Simulation summary

Task: estimate the r2SCAN+U result for NaFe2(HPO4)(PO4) (P-1).
Answer: n-type DOS effective mass 0.76 mₑ, N$_{c}$ at room temperature 1.6e+19 cm⁻³, separation between the lowest conduction band and the next one of the same spin 0.21 eV, spin splitting between the conduction band edges 0.13 eV, density of states effective mass of holes 22 mₑ and effective valence band density of states (300 K) 2.5e+21 cm⁻³

Task: estimate the r²SCAN result for tetragonal AlP (aluminum phosphide) (P4$_{2}$/mnm).
Answer: n-type DOS effective mass 1.0 mₑ, N$_{c}$ at room temperature 2.5e+19 cm⁻³, energy distance from the lowest conduction band to the next 0.00 eV, effective mass of holes 0.57 mₑ, density of states effective mass of holes 1.6 mₑ and effective valence band density of states (300 K) 5.2e+19 cm⁻³

Q: What does r2SCAN+rVV10 give for AgCuGa2Te2Se2 (C2)?
A: The n-type DOS effective mass is 0.084 mₑ, the N$_{c}$ at room temperature is 6.1e+17 cm⁻³, the energy distance from the lowest conduction band to the next is 1.44 eV, the effective mass of holes is 0.67 mₑ, the density of states effective mass of holes is 1.0 mₑ and the effective valence band density of states (300 K) is 2.7e+19 cm⁻³.

Task: estimate the r²SCAN result for beta-lutetium pyrosilicate.
Answer: n-type DOS effective mass 0.49 mₑ, N$_{c}$ at room temperature 8.5e+18 cm⁻³, energy distance from the lowest conduction band to the next 1.51 eV, effective mass of holes 3.7 mₑ, density of states effective mass of holes 4.7 mₑ and effective valence band density of states (300 K) 2.6e+20 cm⁻³

Q: What does r2SCAN+rVV10 give for orthorhombic KHgI$_{3}$ (potassium triiodomercurate) (Pna2$_{1}$)?
A: The n-type DOS effective mass is 0.50 mₑ, the N$_{c}$ at room temperature is 8.7e+18 cm⁻³, the energy distance from the lowest conduction band to the next is 0.16 eV, the effective mass of holes is 1.2 mₑ, the density of states effective mass of holes is 1.4 mₑ and the effective valence band density of states (300 K) is 4.3e+19 cm⁻³.

Task: estimate the r2SCAN+U result for orthorhombic ErCoO$_{3}$ (erbium cobaltite) (Pnma).
Answer: n-type DOS effective mass 3.3 mₑ, N$_{c}$ at room temperature 1.5e+20 cm⁻³, energy distance from the lowest conduction band to the next 0.00 eV, effective mass of holes 6.1 mₑ, density of states effective mass of holes 18 mₑ and effective valence band density of states (300 K) 1.9e+21 cm⁻³

Task: estimate the r²SCAN result for orthorhombic Li$_{2}$Ga$_{2}$GeS$_{6}$ (Fdd2).
Answer: n-type DOS effective mass 2.5 mₑ, N$_{c}$ at room temperature 9.7e+19 cm⁻³, energy distance from the lowest conduction band to the next 0.14 eV, effective mass of holes 1.5 mₑ, density of states effective mass of holes 1.4 mₑ and effective valence band density of states (300 K) 4.2e+19 cm⁻³

Task: estimate the r²SCAN result for LaC2BrO6 (C2/c).
Answer: n-type DOS effective mass 13 mₑ, N$_{c}$ at room temperature 1.1e+21 cm⁻³, energy distance from the lowest conduction band to the next 0.00 eV, effective mass of holes 22 mₑ, density of states effective mass of holes 20 mₑ and effective valence band density of states (300 K) 2.3e+21 cm⁻³

Task: estimate the r²SCAN result for rhombohedral CaZn$_{3}$(CO$_{3}$)$_{4}$ (R32).
Answer: n-type DOS effective mass 1.7 mₑ, N$_{c}$ at room temperature 5.5e+19 cm⁻³, energy distance from the lowest conduction band to the next 0.64 eV, effective mass of holes 3.4 mₑ, density of states effective mass of holes 3.4 mₑ and effective valence band density of states (300 K) 1.6e+20 cm⁻³

Q: What does r²SCAN give for rhombohedral Ca$_{2}$PbZrO$_{6}$ (R3)?
A: The n-type DOS effective mass is 1.5 mₑ, the N$_{c}$ at room temperature is 4.7e+19 cm⁻³, the energy distance from the lowest conduction band to the next is 2.89 eV, the effective mass of holes is 4.5 mₑ, the density of states effective mass of holes is 14 mₑ and the effective valence band density of states (300 K) is 1.3e+21 cm⁻³.

Q: What does r2SCAN+rVV10 give for orthorhombic CdAl$_{4}$S$_{7}$ (Pmn2$_{1}$)?
A: The n-type DOS effective mass is 0.46 mₑ, the N$_{c}$ at room temperature is 7.9e+18 cm⁻³, the energy distance from the lowest conduction band to the next is 0.36 eV, the effective mass of holes is 4.7 mₑ, the density of states effective mass of holes is 10 mₑ and the effective valence band density of states (300 K) is 8e+20 cm⁻³.

Task: estimate the r2SCAN+rVV10 result for orthorhombic RbLa$_{2}$CuSe$_{4}$ (Cmcm).
Answer: n-type DOS effective mass 0.93 mₑ, N$_{c}$ at room temperature 2.2e+19 cm⁻³, energy distance from the lowest conduction band to the next 0.00 eV, effective mass of holes 1.7 mₑ, density of states effective mass of holes 2.2 mₑ and effective valence band density of states (300 K) 8e+19 cm⁻³

Q: What does r2SCAN+rVV10 give for tetragonal Cs$_{2}$SBr$_{4}$ (I4/mmm)?
A: The n-type DOS effective mass is 3.8 mₑ, the N$_{c}$ at room temperature is 1.8e+20 cm⁻³, the energy distance from the lowest conduction band to the next is 0.70 eV, the effective mass of holes is 14 mₑ, the density of states effective mass of holes is 16 mₑ and the effective valence band density of states (300 K) is 1.5e+21 cm⁻³.

Q: What does r2SCAN+rVV10 give for C4H8Cl2NpO3 (C2/c)?
A: The n-type DOS effective mass is 15 mₑ, the N$_{c}$ at room temperature is 1.5e+21 cm⁻³, the separation between the lowest conduction band and the next one of the same spin is 0.01 eV, the density of states effective mass of holes is 31 mₑ, the effective valence band density of states (300 K) is 4.3e+21 cm⁻³ and the spacing between the uppermost valence band and the next one of like spin is 0.44 eV.

Q: What does r²SCAN give for orthorhombic RbTl$_{2}$CdF$_{5}$ (Immm)?
A: The n-type DOS effective mass is 0.91 mₑ, the N$_{c}$ at room temperature is 2.2e+19 cm⁻³, the energy distance from the lowest conduction band to the next is 0.13 eV, the effective mass of holes is 1.5 mₑ, the density of states effective mass of holes is 3.0 mₑ and the effective valence band density of states (300 K) is 1.3e+20 cm⁻³.

Task: estimate the r²SCAN result for rhombohedral SrZrN$_{2}$ (R$\bar{3}$m).
Answer: n-type DOS effective mass 0.79 mₑ, N$_{c}$ at room temperature 1.8e+19 cm⁻³, energy distance from the lowest conduction band to the next 4.24 eV, effective mass of holes 0.55 mₑ, density of states effective mass of holes 0.96 mₑ and effective valence band density of states (300 K) 2.4e+19 cm⁻³